DFT results

HSE06 + spin-orbit coupling predicts that electrons as charge carriers in K<sub>2</sub>ZrSi<sub>3</sub>O<sub>9</sub> [P6<sub>3</sub>/m, No. 176] has a maximum PF/τ at 300 K with a Seebeck coefficient of at least 100 μV/K in magnitude of 3.5 ×10¹⁰ W/(m K² s) and a maximum PF/τ at 600 K with a Seebeck coefficient of at least 100 μV/K in magnitude of 10 ×10¹⁰ W/(m K² s). r2SCAN + spin-orbit coupling gives electrons as charge carriers in lanthanum oxycarbonate [C2/c, No. 15] a thermopower S with 1e+18 carriers/cm³ at 600 K of -691 uV/K, a thermopower S with 1e+19 carriers/cm³ at 600 K of -493 uV/K, a thermopower S with 1e+20 carriers/cm³ at 600 K of -297 uV/K and a thermopower S with 1e+21 carriers/cm³ at 600 K of -114 uV/K. r2SCAN+rVV10 gives Na(H<sub>3</sub>PO<sub>4</sub>)(HSO<sub>4</sub>) [P2<sub>1</sub>, No. 4] (remark: without LO-TO splitting) a highest Γ-point phonon frequency of 3151 cm⁻¹. r2SCAN gives Y<sub>5</sub>Ge<sub>2</sub>O<sub>12</sub> [C2/m, No. 12] (remark: In frozen waves, with the same functional and other k-points, the mode nearest to the one at 95 cm⁻¹ lies at 113, so that frequency is doubtful) a percent a-axis strain at 1% volumetric strain of 0.26, an axial strain ε<sub>b</sub> (%) at a volume strain of 1% of 0.32 and an axial strain ε<sub>c</sub> (%) at a volume strain of 1% of 0.43.